DFT results

1L MoS2 with 2.9 O_S substitutions per nm², recoil ejection of Mo from the surface, Mo launched straight out along the surface normal, E_recoil = 19.8 eV, 4×Mo-S + 2×Mo-O bonds, 1.66 Å under the highest atom, A = 1.40 nm², T = 0 K, one run | r2SCAN molecular dynamics | sphere-integrated magnetic moment on the Mo after 81.66 fs: 3.79 μ_B | sphere-integrated magnetic moment on the Mo after 105.66 fs: 4.33 μ_B | sphere-integrated magnetic moment on the Mo after 133.37 fs: 4.44 μ_B | sphere-integrated magnetic moment on the Mo after 165.19 fs: 4.50 μ_B | sphere-integrated magnetic moment on the Mo after 204.19 fs: 4.52 μ_B